{"compound": "free-standing (010)-cut slab of Pbca TiO2 (brookite) containing 6 layers of metal atoms", "system": "indexed with a = 9.2 Å, b = 5.4 Å, c = 5.1 Å, coverage of 5 H2O per 47 Å² on each surface", "method": "r2SCAN+rVV10", "remark": "not checked against measurements; some molecules are loosely bound and turn easily; sensitive to the arrangement of H", "magnitude of the vacuum-level offset between the two faces [eV]": 0.00, "ΔIP vs. bare film (bulk VBM reference, mean of both surfaces) [eV]": -0.34}
{"compound": "cubic ZnS", "system": "H in an interstitial position, defect charge of -1", "method": "DFT-r2SCAN", "average Bader charge of 2 Zn atoms 1.8 Å from the defect center [e]": 0.95, "average Bader charge of 2 Zn atoms 2.3 Å from the defect center [e]": 0.96, "average Bader charge of 6 S atoms 2.8 Å from the defect center [e]": -0.94, "average Bader charge of 3 Zn atoms 4.5 Å from the defect center [e]": 0.94, "average Bader charge of 2 S atoms 4.5 Å from the defect center [e]": -0.94}
{"compound": "amorphous multicomponent oxide with In, Ga and Zn cations in a mole ratio of 4:1:1", "system": "O atom (bonded to 2 In and 1 Ga; 2.68 Å from the defect) at interstitial H (charge -1; as a hydroxyl; nearest metals In at 2.4 Å, Ga at 2.5 Å, In at 2.5 Å, In at 2.6 Å and Zn at 2.7 Å)", "method": "DFT-r2SCAN", "remark": "not checked against measurements; a learned potential made the glass; it may ionize in a larger cell; metals trap two of the electrons, and in HSE06 such forms are almost never as stable as charge +1; includes a lasting rearrangement of the glass; without the cell's charged background, about 0.2 eV higher per unit of positive charge; with the core hole its sign may differ", "initial-state contribution to the O 1s binding energy shift from the average over O atoms in the defect-free film [eV]": -0.47, "initial-state ΔBE(O 1s) vs. the same atom without the defect [eV]": -0.14}
{"compound": "the reaction MoF6* → MoF5* + F* on Si-terminated Mo3Si(110) precovered with 8.9 Si per nm²", "system": "1.35 nm² cell", "method": "harmonic transition-state theory on optB88-vdW//rev-vdW-DF2", "remark": "the same calculation in rev-vdW-DF2 missed its lab check on clean surfaces' barriers; may be too fast, as any rise to the separated fragments isn't counted; further bonds break past the saddle", "log₁₀ of the forward rate constant kf (s⁻¹) at 200 °C": 8.8, "log₁₀ of the forward rate constant kf (s⁻¹) at 300 °C": 9.4, "log₁₀ of the forward rate constant kf (s⁻¹) at 400 °C": 9.8, "base-10 logarithm of the reactive sticking coefficient at 300 °C": 0.0}
{"compound": "V_O + N near the interface of a-HfO2 on a-SiO2", "system": "2.0 Å deep in a-HfO2, measured from interface 1", "method": "TASK", "remark": "one site in one model; shallow levels aren't counted; the passivant doesn't stay bonded at the defect; the defect moves or rebonds away from this site; a nearby site is lower; a lower state of another sort isn't counted; includes a wider rearrangement of the stack; a more oxidized form may be more stable", "stable charge state at the VBM of amorphous HfO2 [e]": 5, "stable defect charge for the Fermi level at the bottom of the conduction band of amorphous HfO2 [e]": -1}
{"compound": "amorphous In-Ga-Zn oxide (In:Ga:Zn = 10:1:1)", "system": "In atom (bonded to 6 O; 3.81 Å from the defect) at an O vacancy (charge +2; the missing O was bonded to 2 In and 2 Zn; nearest metals Zn at 2.2 Å, In at 2.3 Å, In at 2.5 Å, Zn at 2.5 Å and In at 3.4 Å)", "method": "LAK on r2SCAN geometries", "remark": "such values missed their lab check, which had only other elements; a learned potential made the glass; the sign means little, as η is near 1", "C_Q (e²qQ/h) of ¹¹⁵In [MHz]": -199}
{"compound": "amorphous In-Ga-O with In:Ga = 2:1", "system": "O atom (bonded to 4 In; 2.65 Å from the defect) at an O vacancy with one H 4.3 Å away (charge -1; as H on metal; the missing O was bonded to 2 In and 1 Ga; the metals nearest to the vacant site are In at 1.8 Å, In at 2.0 Å, In at 2.2 Å, In at 2.3 Å and In at 3.8 Å)", "method": "DFT-r2SCAN", "remark": "such values missed their lab check; a learned potential made the glass; it may ionize in a larger cell; metals trap two of the electrons, and in HSE06 such forms are almost never as stable as charge +1", "¹⁷O QCC (C_Q) [MHz]": -2.89, "ηQ": 0.88}
{"compound": "amorphous In-Zn-O with In:Zn = 1:1", "system": "O atom (neighbours Zn at 1.91 Å (which has 4 O), Zn at 1.99 Å (4 O), In at 2.09 Å (5 O), Zn at 2.13 Å (6 O); 3.18 Å from the defect) at an O vacancy holding one H (charge +1; as H on metal; the missing O was bonded to 1 In and 3 Zn; nearest metals Zn at 2.0 Å, In at 2.2 Å, Zn at 2.3 Å, In at 3.0 Å and Zn at 3.1 Å)", "method": "r2SCAN ΔSCF", "remark": "not checked against measurements; a learned potential made the glass; includes a lasting rearrangement of the glass; without the cell's charged background, about 0.2 eV higher per unit of positive charge", "O 1s core-level binding energy shift relative to the O average in the defect-free film [eV]": 0.09}
{"compound": "interstitial Mo atom in low-density a-SiO2", "system": "charge q = +2, EF − E_VBM = Eg/2, mean of the per-cell minimum-energy sites", "method": "PBEsol on r2SCAN geometries", "remark": "not checked against measurements; the glass is a bond-switching model", "solution energy with bulk molybdenum as the reference state [eV]": 6.17, "E_sol (ref. free Mo atom) [eV]": -0.95}
{"compound": "w-AlN", "system": "Sc at the Al position paired with Si at the Al position, charge 0, spin 1/2, about C1 symmetry, nucleus: Al with 4 N at 1.87 to 1.94 Å, 2.97 Å from the atom with the most spin", "method": "PBEsol on HSE06 geometries", "remark": "the isotropic part lacks core polarization", "²⁷Al isotropic hyperfine coupling constant [MHz]": 10.8, "²⁷Al dipolar hyperfine coupling b (A∥ = a_iso + 2b) [MHz]": 5.49}
{"compound": "amorphous InGaZnO4 (cooled at 270 K/ps)", "system": "In atom (neighbours O at 2.09, 2.11, 2.20, 2.20 and 2.27 Å; nearest metal Ga at 2.97 Å; 6.0 Å from the defect) at an O vacancy holding one H (charge 0; as H on metal; the missing O was bonded to 2 In, 1 Ga and 1 Zn; nearest metals In at 2.1 Å, Zn at 2.2 Å, In at 2.3 Å, Ga at 3.2 Å and Ga at 3.4 Å)", "method": "LAK on r2SCAN geometries", "remark": "not checked against measurements; a learned potential made the glass; it may ionize in a larger cell; the isotropic part lacks core polarization; this form is never the stable one in HSE06", "isotropic ¹¹⁵In HFCC [MHz]": 148, "weakest principal hyperfine coupling to the indium-115 nucleus [MHz]": 146, "principal ¹¹⁵In hyperfine coupling constant of intermediate magnitude [MHz]": 147, "largest-magnitude eigenvalue of the In-115 hyperfine matrix [MHz]": 150}
{"compound": "the reaction cyclo[CH(SiCl2)CHCHCHCH]* → cyclo[CH(SiCl)CHCHCHCH]* + Cl* on Si-terminated Mo5Si3(110)", "method": "harmonic transition-state theory on r2SCAN+rVV10//rev-vdW-DF2", "remark": "the same calculation in rev-vdW-DF2 missed its lab check on barriers; the barrier may be too low, as DFT didn't follow the whole path", "log₁₀ of the forward rate constant kf (s⁻¹) at 200 °C": 8.2, "log₁₀ of the forward rate constant kf (s⁻¹) at 300 °C": 9.0, "log₁₀ of the forward rate constant kf (s⁻¹) at 400 °C": 9.5, "lg(k_rev/s⁻¹) at 300 °C, site-normalised, unit coverages": 5.3}
{"compound": "H2 on the Ru(10-15) surface at a 2,3-dimethyl-1,3-butadiene precoverage of 1.8 molecules nm⁻²", "system": "1.69 nm² cell, dmbd: 2,3-dimethylbutadiene", "method": "RPBE//rev-vdW-DF2", "remark": "the same calculation in rev-vdW-DF2 missed its lab check on clean surfaces; an adsorbed state may be short-lived; it may split as it lands", "adsorption energy (negative values indicate binding) [eV]": -0.33}
{"compound": "a-SiO2 with a surface fluorine concentration of 4.1 at./nm²", "system": "etch step (*O)3SiF + CH3F(g) → (*O)2SiF2 + *OCH3 (CH3F breaking the Si-O back bond), at the Si atom initially bonded to one F (1.56 Å) and three O (1.61, 1.62, 1.64 Å), 1.61 Å bond cleaved, 1.45 nm² surface cell", "method": "rev-vdW-DF2//r2SCAN+rVV10", "remark": "r2SCAN+rVV10 missed its lab check on barriers; one patch of a glass that a learned potential made; one site of one small amorphous model; other bonds change too; the surface is metastable, as it has a lower form", "activation barrier relative to the adsorbed reactants [eV]": 2.52, "energy of the transition state with respect to the infinitely separated reactants [eV]": 2.21, "Ea,rev (from an intermediate) [eV]": 1.60, "overall barrier height (largest energy of any state relative to any preceding state) [eV]": 2.52}
{"compound": "amorphous multicomponent oxide with In, Ga and Zn cations in a mole ratio of 2:3:1", "system": "O atom (of a hydroxyl; neighbours In at 2.23 Å (which has 6 O), In at 2.26 Å (5 O), In at 2.40 Å (6 O); H at 0.984 Å; 0.98 Å from the defect) at interstitial H (charge +1; as a hydroxyl; nearest metals Ga at 2.5 Å, In at 2.6 Å, In at 2.6 Å, In at 2.8 Å and Zn at 3.2 Å)", "method": "r2SCAN with half a core hole", "remark": "such values missed their lab check; a learned potential made the glass; includes a lasting rearrangement of the glass", "change in oxygen K-edge X-ray absorption onset energy from that of the same atom without the defect [eV]": 2.45, "O K-edge absorption centroid shift relative to the same atom without the defect [eV]": 1.07}
{"compound": "C", "space_group": "No. 227", "system": "substitutional Au atom, spin-polarized, total moment 3 μB at charge state 0 and 2 μB at charge state -1", "method": "DFT-r2SCAN", "remark": "such values missed their lab check", "free-to-bound emission linewidth at 0 K (hole capture in charge state -1) [eV]": 0.18}